Task: estimate the HSE06 on r²SCAN geometries result for an O atom (of a hydroxyl; neighbours Ga at 1.86 Å (which has 4 O), Ga at 1.91 Å (4 O); H at 1.046 Å; 1.05 Å from the defect) at an O vacancy holding two H (charge +2; as one H on metal and a hydroxyl; the missing O was bonded to 1 In, 1 Ga and 1 Zn; nearest metals Zn at 1.9 Å, Ga at 2.0 Å, In at 2.5 Å, Ga at 2.7 Å and Ga at 3.1 Å) in InGaZnO4 with an amorphous structure (remark: such values missed their lab check; a learned potential made the glass).
Answer: ¹⁷O C_Q 5.68 MHz and electric field gradient asymmetry parameter 0.46